{"compound": "GaAs", "space_group": "F-43m", "system": "in uniaxial strain normal to (100), lateral lattice held", "method": "RPBE", "true stress σ at a tensile strain of 36% [GPa]": 15.2, "true stress σ at a tensile strain of 39% [GPa]": 15.0, "true stress σ at a tensile strain of 42% [GPa]": 14.7}
{"compound": "a-InGaZnO (In:Ga:Zn = 2:1:1)", "system": "O atom (bonded to 3 In; 3.16 Å from the defect) at an O vacancy holding one H (charge -1; as H on metal; the missing O was bonded to 2 In and 1 Ga; nearest metals In at 1.9 Å, Ga at 2.1 Å, In at 2.3 Å, Zn at 2.7 Å and Zn at 3.2 Å)", "method": "r²SCAN", "remark": "not checked against measurements; a learned potential made the glass; it may ionize in a larger cell; metals trap two of the electrons, and in HSE06 such forms are almost never as stable as charge +1; without the cell's charged background, about 0.2 eV higher per unit of positive charge; with the core hole its sign may differ", "O 1s XPS binding energy shift (initial-state approximation) referenced to the mean of all O sites in the defect-free film [eV]": 0.20, "initial-state O 1s core-level shift (CLS) from the same atom's binding energy in the pristine structure [eV]": -0.17}
{"compound": "(2×1) Ge(100) with Cl on every dimer atom, one each", "system": "etch step (*Ge)GeCl3 + H(g) → *Ge• + GeHCl3(g) (H• breaking the last Ge-Ge back bond; once the site has reacted with 2 Cl2), 1.28 nm² supercell", "method": "HSE06-D3(BJ)//r2SCAN+rVV10 with a CCSD(T) cluster correction", "remark": "not checked against measurements; includes the strain of a crowded layer", "adsorption energy of the unreacted molecule (negative = exothermic) [eV]": -0.01}
{"compound": "rutile TiO2", "space_group": "P42/mnm, no. 136", "system": "pair made of an aluminum-for-titanium substitution and an oxygen vacancy defect (AlTi–VO), charge 0, spin 1/2, about C1 symmetry, nucleus: Ti with 6 O at 1.99 to 2.08 Å, with the most spin", "method": "r2SCAN on HSE06 geometries", "remark": "not checked against measurements", "nuclear quadrupole coupling constant CQ of ⁴⁷Ti [MHz]": 20.6}
{"compound": "gaseous SnClBr2⁺", "system": "cation of: dibromochlorotin", "method": "ωB97M-V//ωB97X-D3(BJ)", "ground-state multiplicity": 1}
{"compound": "gaseous Zr(vinyl)Cl3", "system": "name: trichloro(vinyl)zirconium", "method": "binary-encounter-Bethe (BEB) theory on Hartree-Fock orbitals with an ωB97M-V threshold", "remark": "not checked against measurements; Hartree-Fock's electronic state may differ from DFT's", "σ_ion (total, electron impact, 12 eV) [Å²]": 0.200, "σ_ion (total, electron impact, 15 eV) [Å²]": 1.96, "σ_ion (total, electron impact, 20 eV) [Å²]": 6.18, "σ_ion (total, electron impact, 30 eV) [Å²]": 11.7, "σ_ion (total, electron impact, 50 eV) [Å²]": 16.2, "σ_ion (total, electron impact, 70 eV) [Å²]": 17.1}
{"compound": "TaN", "space_group": "P-6m2", "system": "Ag migration by the vacancy mechanism, on Ta's site, paired with a vacancy of Ta", "method": "r²SCAN", "remark": "this method missed its lab check", "Q at fixed vacancy concentration [eV]": 2.46}
{"compound": "electron-impact ion-pair formation from gas-phase C2H3Cl giving CH2CCl⁺ and H⁻", "system": "parent molecule: chloroethylene", "method": "r2SCAN-D4//ωB97X-D3(BJ)", "remark": "not checked against measurements", "thermochemical threshold at 0 K [eV]": 11.89}
{"compound": "cubic BP", "system": "germanium-for-phosphorus substitution (GeP), charge state -1, free-carrier scattering neglected, defect concentration 1 × 10²⁰ cm⁻³", "method": "r2SCAN + T-matrix and Boltzmann transport", "remark": "this method missed its lab check on dopants that give free carriers", "lattice thermal conductivity at 300 K with a boundary scattering length of 20 nm [W m-1 K-1]": 27.5, "lattice thermal conductivity at 300 K with a boundary scattering length of 100 nm [W m-1 K-1]": 61.5, "lattice thermal conductivity at 300 K with a boundary scattering length of 1000 nm [W m-1 K-1]": 109}
{"compound": "monoclinic ZrO2", "space_group": "P21/c, no. 14", "system": "pair made of a chlorine-for-oxygen substitution and an interstitial fluorine atom (Cl_{O}–F_{i}), O site (3 × Zr, 2.05–2.16 Å), q = +2", "method": "r²SCAN", "remark": "such values missed their lab check, which had only other elements", "Zr 3d EB(defective) − EB(pristine) in the initial-state picture for an atom 2.1 Å from the defect centre [eV]": 0.72, "Zr 3d EB(defective) − EB(pristine) in the initial-state picture for an atom 2.3 Å from the defect centre [eV]": 0.71, "Zr 3d EB(defective) − EB(pristine) in the initial-state picture for an atom 2.8 Å from the defect centre [eV]": 0.59, "Zr 3d EB(defective) − EB(pristine) in the initial-state picture for an atom 3.5 Å from the defect centre [eV]": 0.60}
{"compound": "atomic O adsorbed on α-cristobalite SiO2(101) with 4.9 single silanols per nm²", "system": "adsorbate loading of 0.61 per nm²", "method": "RPA@PBEsol//r2SCAN+rVV10", "remark": "not checked against measurements; at best metastable, as a reacted form is lower in r2SCAN+rVV10; a bond of the surface opens", "adsorption energy (negative if bound) [eV]": -0.84}
{"compound": "aqueous Si-Ge scission with OH⁻ as the etching species (Si(GeH3)(OH)2-GeH3 cluster for SiGe)", "system": "3 extra explicit H2O, [etchant] = 1 M, associative pathway", "method": "DLPNO-CCSD(T)/CBS//B3LYP-D4 plus ωB97M-V/SMD solvation", "remark": "this method missed its lab check; the change with temperature is unreliable; ωB97M-V's barriers for Ge and SiGe are far above those from measured etch rates", "lg(k/s⁻¹) per bond from Eyring theory at 80 °C and c(etchant) = 1 mol/L": 4.5}